Al2Nb6O11 [C2/m], no spin / r²SCAN+U / calculated band gap 0.33 eV
Mn8Si [R-3] / r2SCAN / calculated band gap 0.00 eV